Computed values

compound	symmetry	functional	result
Nb₃BeC(011) slab	Cmcm, orthorhombic	r²SCAN	γ_surf 2.73 J m⁻²
MgTiN₂	P2/c, monoclinic	r²SCAN	density ρ 4.25 g/cm3; signed distance to the hull of all other phases (positive above) -119 meV atom⁻¹; cohesive energy of the solid 5.56 eV/atom